Simulation summary

Q: What does r²SCAN give for Co5Al4Ge (space group P4/mmm) (AFM stacking of FM (100) layers)?
A: The N(E) within ~0.4 eV of EF is 0.342 states/eV per atom and the maximum atom-resolved spin moment is 0.727 μB.